## Y$_5$PAs$_4$ (Immm), keeping the La$_5$PAs$_4$ lattice
DFT-r2SCAN results
mean NN distance: 3.069 Å
mean distance d$_{avg}$ of the 6 nearest atoms from the Y site: 3.086 Å

## C$_6$H$_2$B$_2$Cl$_2$O$_4$ (P$\bar{1}$)
HSE06+D3 results
computed minimum direct energy gap: 4.691 eV

## NbZrW$_2$C$_4$ (Imma), ordered Imma structure with 62% unlike-atom pairs
DFT-PBEsol results
formation energy per atom: -0.32 eV per atom

## In$_3$AlP$_2$As$_2$ (P1), keeping the In$_3$AlP$_2$Sb$_2$ lattice
DFT-HSE06 results
computed minimum direct energy gap: 0.700 eV